DFT results

* product-side complex on the gas-phase silylation pathway from HfF4 + SiH4 to Hf(SiH3)F3 + HF, in the singlet electronic state: ωB97X-D3(BJ) S − S(separated reactants) at 298 K and 1 bar -109.7 J/(mol K), Hirshfeld charge of the first reactant fragment -0.09 e